Calculated properties

At the HSE06 ΔSCF level, a C atom (bonded to 1 H at 1.10 Å and 3 Si at 1.90 to 2.15 Å; 2.2 Å from the defect's centre; 0.9 Å into the amorphous SiO2 from the interface at the Si face (0001) of 4H-SiC) at an O vacancy (charge +1; spin moment 1 μB; 2.0 Å into the amorphous SiO2 from the interface at the Si face (0001) of 4H-SiC) in a stack of SiO₂ (nitrided) on SiC (4H polytype, polar planes) (remark: atoms' shifts narrowly missed their lab check; one small model of the interface; the mean of any spin-split line; atoms move off their sites; the carrier is trapped on other atoms nearby) shows a C 1s binding energy shift with respect to the same atom without the defect of 0.38 eV.
According to optB88-vdW on rev-vdW-DF2 geometries, an ordered monolayer of the alkyne C8H6 (R-C≡CH → RCC* + ½ H2, R = phenyl) on clean (110) facet of RuAl (remark: this kind of calculation missed its lab check; r2SCAN+rVV10's magnetism here may be an artefact) has a grafting density that minimizes the energy per molecule (candidates 3.19 and 3.99) of 3.99 molecules/nm².
At the TASK on r²SCAN geometries level, heavily selenium-doped GaP (F-43m, 1.5×10²¹ dopant atoms/cm³ on 6.25% of the phosphorus sites) (periodically doped with neutral impurities, r2SCAN cell parameters from before doping, excluding SOC) (remark: not checked against measurements; the sampled k-points may miss some valleys) shows an EF − E_CBM of the pure host at equal electron concentration with a homogeneous compensating background charge of 0.330 eV.
At the r²SCAN on r²SCAN+rVV10 geometries level, a substrate-free film with 10 layers of cations cut parallel to (010) from a theta-phase Al₂O₃ crystal (C2/m) (indices for (a, b, c) = (11.8, 2.9, 5.6) Å, 6 H₂O(ads) per 64 Å² on each side) (remark: not checked against measurements) shows an energy with respect to the bulk α phase (corundum, R-3c) and gas-phase H₂O at 0 K of -16.8 meV per cation and an energy of the parent polymorph referenced to bulk α (corundum, R-3c) of 54.6 meV per cation.
At the PBE0-D3(BJ)/SMD//B3LYP-D4 level, the aqueous-phase reaction SiF₃-Si(SiH₃)(GeH₃)₂ + F⁻ (Si–Si cleavage, SiGe cluster model) (1 M etchant, 3 more waters treated explicitly, associative channel) (remark: this method missed its lab check) shows a Gibbs free energy at 25 °C of adduct intermediate Int1 referenced to the infinitely separated reactants of -19.4 kJ/mol, a ΔG of TS2 vs. separated reactants (Si–O formation, 25 °C) of 9.1 kJ/mol, a relative Gibbs energy of the adduct INT2 (25 °C, separated reactants as zero) of -4.3 kJ/mol, a Gibbs energy of the third transition state relative to the separated reactants (Si-Si breaks and H transfer, 25 °C) of 30.0 kJ/mol, a relative free energy ΔG of the bond-cleaved intermediate Int3 bearing a new group on the centre at 25 °C (separated reactants taken as zero) of 8.3 kJ/mol and a free energy of the product complex with respect to the isolated reactants at 25 °C of -94.4 kJ/mol.
At the rev-vdW-DF2 level, MoOCl* dissociation into MoO* and Cl* on Si-terminated Mo₃Si(110) with 11.8 preadsorbed O atoms per nm² (slab area 1.35 × 10⁻¹⁴ cm² per cell) (remark: this method missed its lab check on clean surfaces' barriers; the surface itself rearranges; the layer rearranges into a higher form than its reference, and a lower one may exist; the layer has a lower arrangement that the search missed; the barrier may be too high, as the path starts above the reactants' lowest state) shows an Ea from the adsorbed reactant of 1.67 eV.
According to DD-RSH-CAM, Mn on Cd's site in zinc-blende CdS [F-43m] (remark: this method missed its lab check) has an only stable charge state q of 0.00 e.
At the PBEsol level, the band of the O-H stretch of weakly hydrogen-bonded OH bonded to two Hf (the lower in wavenumber of 2 such; one mode per cell) at the reacting site after the step O-H* + (O)2HfCl2* → (O)3HfCl* + HCl (earlier: HfCl4 binds at O-H and loses Cl as HCl, then the grafted group loses Cl as HCl to another O-H; one surface proton had also moved) on hydroxylated monoclinic HfO2(001), with 7.6 bridging OH per nm² (1.1 nm² cell) (remark: such values missed their lab check in r2SCAN+rVV10; the product may have lower forms) shows a harmonic wavenumber of 3463 cm^-1.
According to rev-vdW-DF2 with HSE06 band edges, Ga_Al in Al₂SbAs [P-4m2] (atomically ordered alloy, each species in equilibrium with its pure elemental phase) (remark: not checked against measurements) has a defect formation energy at mid-gap of 0.25 eV and a thermodynamically stable charge state at EF = E_VBM + Eg/2 of 0.00 e.
According to r2SCAN, a Zn atom (neighbours O at 2.02, 2.06, 2.07 and 2.12 Å; H at 1.72 Å; nearest metal Zn at 2.82 Å; 1.72 Å from the defect) at an O vacancy with one H 4.4 Å away (charge +1; as H on metal; the missing O was bonded to 2 Ga and 1 Zn; the metals nearest to the vacant site are Ga at 1.8 Å, Ga at 2.0 Å, Zn at 2.7 Å, Zn at 2.9 Å and Zn at 3.2 Å) in non-crystalline InGaZnO₄ formed by cooling at 3 kelvin per picosecond (remark: not checked against measurements; a learned potential made the glass; without the cell's charged background, about 0.2 eV higher per unit of positive charge; with the core hole its sign may differ) has an initial-state Zn 1s core-level binding energy shift relative to the Zn average in the defect-free film of 0.20 eV and a change in the atom's initial-state Zn 1s binding energy on introducing the defect of -0.18 eV.
According to optB88-vdW//rev-vdW-DF2, the overall reaction WOF₄(g) + 3H₂(g) = W(s) + H₂O(g) + 4HF(g) (remark: this method missed its lab check, putting depositions too far uphill) has a ΔEel for the reaction of 2.51 eV, a Gibbs free energy of reaction at 200 °C and 1 bar partial pressure of each gas of 2.09 eV, a Gibbs free energy of reaction at 300 °C and 1 bar partial pressure of each gas of 1.92 eV and a Gibbs free energy of reaction at 400 °C and 1 bar partial pressure of each gas of 1.75 eV.
According to ωB97M-V//PBE0-D3(BJ), the gas-phase reaction [Zn(Me-amd)2]2 → 2 Zn(Me-amd)2 (Me-amd: N,N'-dimethylacetamidinato) (remark: not checked against measurements) has a ΔG_rxn at 298 K and 1 bar of 73 kJ/mol, a ΔG_rxn at 500 K and 1 bar of 28 kJ/mol and a ΔG_rxn at 700 K and 1 bar of -16 kJ/mol.
According to rev-vdW-DF2, dissociation of adsorbed Mo(PF₃) into adsorbed Mo and adsorbed PF₃ on Mo/N-terminated β-Mo₂N(001) (remark: this method missed its lab check; further bonds break past the saddle; the top lies below the separated reactants or products) has an Ea from the adsorbed reactant of 0.17 eV.
At the LAK + Landauer transport level, Mg in place of Ti at the (131) twin boundary in C54-phase TiSi₂ (areal solute density 1.37 atoms/nm², lattice parameters ordered a < b < c) (remark: the same calculation in r2SCAN missed its lab check on pure metals' clean boundaries; may not be converged) shows a solute-induced increase in specific grain boundary resistance of 0.030 fΩ m², a resistance-area product of 1.94 fΩ m², a mean reflection coefficient for electrons of 54.9 % and a ballistic Landauer conductance per unit area of 0.2834 ×10¹⁵ S/m².
According to finite-field PBEsol, those unreacted Si-H bonds that were held in place (5 per cell) around the step Si-H* + Hf(NEt2)4 → Si-Hf(NEt2)3* + HNEt2 on 2×1-reconstructed (100) face of silicon with one hydrogen atom chemisorbed on every dimer atom (computational cell 1.2 nm² in area) (remark: not checked against measurements; each bond is taken as a local mode) has a total stretching-mode intensity IIR before the reaction step (surface-normal field) of 68 km/mol.
At the r²SCAN+rVV10 level, Ta(NMe2)5 adsorbed on Ge(100)-(2×1), with one H on each dimer atom (coverage 0.78 per nm², reacted: TaC10H31N5 (with H from the surface, on Ge)) (remark: not checked against measurements; other products may be lower) shows a reactive adsorption energy from the gas (negative if exothermic) of -1.17 eV.
At the PBEsol at r²SCAN's lattice level, the (Oᵢ + Oᵢ) complex in cubic Y₂O₃ (charge 0, C1 symmetry, local vibrational mode: the 2nd highest of 2, mainly a stretch of O-O) (remark: its lab check passed, but had no case like this) shows a harmonic wavenumber of 906 cm^-1.
At the HSE06 on r²SCAN+rVV10 geometries level, wurtzite GaN with Mg on 8.33% of the cation sites and Si on 8.33% of the cation sites ((0001) film at -2% biaxial strain, one quasi-random Ga40Mg4Si4N48 cell, uniform polarization reversal through the layered hexagonal structure) shows a calculated Eg (at the transition state) of 3.18 eV.
At the RPBE level, Mg at the symmetric (11-21)[1-100] tilt GB in Ru (hcp) (1.19 solute atoms/nm²) (remark: the same calculation in r2SCAN missed its lab check) shows an E_seg at the most stable site (reference: most stable site in bulk Ru, negative = bound) of -0.56 eV.
At the HSE06 on r²SCAN geometries level, an In atom (bonded to 6 O; to 5 O without the defect; 3.18 Å from the defect) at interstitial H (charge -1; as a hydroxyl; nearest metals In at 2.7 Å, In at 2.9 Å, Ga at 3.1 Å, Ga at 3.2 Å and In at 3.2 Å) in amorphous In-Ga-Zn oxide (In:Ga:Zn = 1:2:1) (remark: such values missed their lab check, which had only other elements; a learned potential made the glass; metals trap two of the electrons, and in HSE06 such forms are almost never as stable as charge +1; includes a lasting rearrangement of the glass) shows a ¹¹⁵In NQCC (C_Q) of 213 MHz.
At the r²SCAN on r²SCAN+rVV10 geometries level, intact adsorbed SiCl2 on bare (100) face of TiN (at a coverage of 0.86/nm²) shows a work function Φ of the adsorbate/substrate system of 3.42 eV.
According to DD-RSH-CAM, Ag on Ga's site in zinc-blende GaP [F-43m] has a zero-phonon line (ZPL) for electron capture at q = -1 of 1.26 eV, a relaxation energy for electron capture in charge state -1 of 0.15 eV, an average phonon energy ⟨ħω⟩ for electron trapping at a defect of charge -1 of 31 meV, a lower bound on the Huang–Rhys factor S for electron capture in charge state -1 of 4.9, a classical energy barrier to non-radiative electron capture by the defect in charge state -1 of 2.02 eV and a free-to-bound emission peak (radiative electron capture, initial q = -1) of 1.11 eV.
At the HSE06 level, Cl interstitial in amorphous In-Ga-Zn-O (In:Ga:Zn = 3:2:1) (site where the -1 charge state is a chloride anion, Cl coordinated to three In atoms at 2.48, 2.60 and 2.77 Å, EF at the conduction band edge, with respect to 1/2 Cl₂) (remark: a learned potential made the glass; not checked against measurements; one site in one model) shows an E_form, charge state -1 of -0.49 eV.
According to RPBE on r²SCAN geometries, K interstitial in a-W₂C (relaxed from the largest voids, site-averaged) (remark: the same calculation in r2SCAN missed its lab check; a learned potential made the glass; other atoms move most in some hops; single hops understate the barrier to diffusion) has an energy barrier of the most facile single hop of 2.84 eV.
According to HSE06, the (Sc_Mg + Li_Mg) complex in rocksalt MgO (lowest-energy configuration for each charge state) (remark: the supercell may bias an open shell's anisotropy; not checked against measurements) has a hydrostatic strain-induced shift in formation energy for charge state q = +1 at ΔV/V = +1.5%, with EF at the valence band maximum of -69 meV and a formation energy relative to the unstrained crystal at +2% biaxial strain in the (001) plane, most stable orientation, defect charge +1, Fermi energy at the valence band edge of -113 meV.
According to r²SCAN on r²SCAN+rVV10 geometries, a free-standing rutile (P42/mnm) TiO₂(110) slab with 6 cation layers (Dy-doped on Ti sites in a 2×1 cell, 2 Dy and 1 O vacancy per 38 Å² cell, bare, dopants in the outermost cation layer) (remark: the same calculation in r2SCAN+rVV10 missed its lab check; includes a lasting rearrangement of the host) has a ΔE_seg(Dy) relative to the middle of the film, < 0 if favorable of -0.406 eV per Dy.
At the HSE06 level, the (In_Ga + Ca_Ga) complex in β-Ga₂O₃ [C2/m] (charge +1, spin 1, on the Ga site with 6 O at a mean 2.00 Å and the Ga site with 6 O at a mean 2.00 Å, about C1 symmetry, nucleus: O with 2 Ga at 1.90 to 2.07 Å and 1 Ca at 2.31 Å, 3.67 Å from the atom with the most spin) shows an isotropic hyperfine interaction with the oxygen-17 nucleus of -27.4 MHz, a uniaxial hyperfine constant b of the oxygen-17 nucleus (A∥ = a + 2b) of -62.8 MHz, a ¹⁷O quadrupole coupling constant of -14.0 MHz, an asymmetry parameter of the electric-field-gradient (EFG) tensor of 0.58, a local spin population from Voronoi analysis of 0.846 electrons and a PAW-sphere s spin population of the atom of 0.013 electrons.
At the r²SCAN+rVV10 level, the reaction O-SnI3* + H2O → O-SnI2(OH)* + HI (co-reactant's ligand exchange; following O-H* + SnI4 → O-SnI3* + HI; the grafted Sn is bonded to one O and one OH of the surface) on hydroxylated rutile SnO2(110), with 4.7 terminal OH and 4.7 bridging OH per nm² (simulation box cross-sectional area: 1.29 nm2) (remark: sensitive to the slab's thickness; the saddle may be that of another motion) shows a ZPE contribution to Ea (from the adsorbed state) of -0.16 eV and a ΔZPE‡ relative to the separated reactants of -0.06 eV.
According to HSE06, nitrogen on the oxygen site near the interface of a-Al₂O₃ on a-In₃GaZn₂O₈ (a-Al₂O₃ side, 5.3 Å from interface 1, site with 4 Al nearest neighbors) (remark: one site in one model; this method missed its lab check) has an A_iso(14N) of the atom with the highest spin population, q = 0 of 24.5 MHz.
According to PBEsol at r²SCAN's lattice, Mg on Ga's site next to N on As's site in zinc-blende GaAs [F-43m] (charge -1, C3v symmetry, local vibrational mode: the 3rd highest of 3) has a harmonic mode frequency ω (64-site supercell, Brillouin zone sampled at one point) of 307 cm^-1.
At the RPBE//rev-vdW-DF2 level, the reaction Hf(N(CH3)2)(NH3)(Cp)* → Hf(N(CH3)2)(Cp)* + NH3* on Hf/N-terminated HfN(100) (remark: this method puts whole depositions too far uphill) shows a reaction energy with each species adsorbed separately of -1.06 eV.
At the LAK on r²SCAN geometries level, ZnTe:P (F-43m, N_P = 2.8×10²⁰ cm⁻³, 1.56% of Te sites) (ordered neutral dopants, r2SCAN+rVV10 lattice parameters of the pristine host, spin-orbit coupling neglected) (remark: not checked against measurements) shows a free-hole-to-acceptor ratio p/NA of 1.